| Formula | Space group | Functional | Single-crystal elastic constant C44 [GPa] | VRH Poisson's ratio | Calculated Vickers hardness (empirical relation) [GPa] | Longitudinal sound velocity v_l (polycrystalline) [km/s] | Transverse acoustic velocity v_T in polycrystalline form [km/s] | Debye temperature from elastic constants [K] |
|---|---|---|---|---|---|---|---|---|
| Al5PAs2Sb2 | I-4m2 | PET-OMAD-S+D3(BJ) (machine-learned potential) | 43.33 | 0.295 | 4.772 | 5.296 | 2.855 | 329.2 |